compound; functional; energy relative to the initial configuration [eV]
Si: the Si(001) surface with 1 B, 1 P and 1 H added, and 1 Si removed, structure f026c5; PBEsol; -1.13
GaAs: the GaAs(110) surface with 1 O, 1 S and 2 H added, structure 5390f5; r2SCAN meta-GGA; -0.39
TiN: the TiN(001) surface with 1 C, 1 O and 2 H added, and 1 Ti removed, structure a44e29; PBEsol; -1.40
SiC: 4H-SiC with 1 C, 2 N and 1 P added, and 3 Si removed, structure a7674e; PBEsol; -0.74
Cu: the Cu(111) surface with 3 O and 3 H added, structure d007ba; PBEsol; -0.15
MoSe2: monolayer MoSe2 with 1 Mo, 1 Ti and 1 H added, structure 5954ff; PBEsol; 0.84
SiO2: α-quartz with 1 N and 2 H added, and 1 O removed, structure 5e69fa; PBEsol; -0.45
ZrO2: monoclinic ZrO2 with 1 Nb added, and 1 O and 1 Zr removed, in charge state +1, structure 46653a; r2SCAN meta-GGA; -0.58
HfO2: polar orthorhombic HfO2 with 1 O, 1 Si, 1 Y and 1 H added, and 2 Hf removed, in charge state −2, structure 5bd8c5; PBEsol; -0.50
GaN: GaN with 1 In, 2 N and 1 Si added, and 2 Ga removed, in charge state +1, structure 42f30b; PBEsol; -0.60
C: diamond with 1 B and 1 S added, and 4 C removed, structure 74bc39; PBEsol; -0.65
Al2O3: α-Al2O3 with 1 Cl and 1 N added, and 3 O removed, structure 1a2d5a; PBEsol; -0.17